{"compound": "Zr_Ta in a-Ru37Ta37N26", "system": "mean over sites", "method": "DFT-r2SCAN", "remark": "not checked against measurements; a learned potential made the glass; only 2 sites gave a value", "substitution energy relative to bulk Zr and bulk Ta [eV]": -0.72}